rev-vdW-DF2 run on reaction Rh(EtCp)(chd)* → Rh(EtCp)* + chd* on Rh(111) precovered with 7.6 O per nm², 1.57 nm² cell, chd: 1,3-cyclohexadiene (remark: this method missed its lab check on clean surfaces' barriers; the layer has a lower arrangement that the search missed; counts from the reactant's rearranged layer; the top may be too high, as its layer is in a higher form than the reactant's; the search may have missed a lower arrangement of the layer; any barrier to entering the layer is left out; DFT didn't follow the whole path) finished: energy of the transition state relative to the gas-phase reactant = -0.35 eV